Calculated properties

- MeOH adsorbed on 4H-SiC(0001), with one H on each top Si atom, coverage 1.02 per nm², intact: r²SCAN+rVV10 (remark: not checked against measurements) E_ads (negative for stable adsorption) -0.17 eV
- a-Ta2O5 with a surface OH coverage of 4.7 per nm², reaction O-H* + HfCl4 → O-HfCl3* + HCl at a full inhibitor layer of (dimethylamino)trimethylsilane (bound by SiMe3(NMe2) + H* → SiC3H9* + C2H7N; 3.9 per nm²), less one molecule per cell,, 1.27 nm² cell, gas at 10 Pa: transition-state theory on optB88-vdW//r²SCAN+rVV10 (remark: not checked against measurements; one patch of a glass that a learned potential made; the slab has a lower form; with estimated vibrations) Arrhenius activation energy of the reaction from the adsorbed state at 250 °C 0.90 eV, common logarithm of the forward reaction rate coefficient (per second, from the adsorbed state) at 250 °C 4.4, base-10 logarithm of the reverse rate coefficient in s⁻¹ at 250 °C 11.8, log10 of the reactive uptake coefficient at 250 °C -5.4